DFT results

tetragonal ZrAg<sub>5</sub> (P4/mmm) / LDA / density of states within about 0.2 eV of the Fermi level: 0.477 states/eV per atom
monoclinic In<sub>3</sub>PAs<sub>2</sub> (P2<sub>1</sub>), Mg<sub>In</sub> (site 2 of 3), 1 in 12 / r²SCAN / lattice constant a: 4.232 Å / lattice constant b: 7.015 Å / lattice constant c: 11.27 Å / mean distance from the doped site to its 4 nearest neighbours: 2.570 Å / change in volume per atom: -0.573 %
orthorhombic ordered SnSe<sub>0.5</sub>Te<sub>0.5</sub> (Pmc2<sub>1</sub>) / r²SCAN / volume: 31.3 Å³/atom
TaTi2O6 (P42/mnm), (001) surface, 13.4 Å film / r²SCAN / surface energy: 1.32 J/m2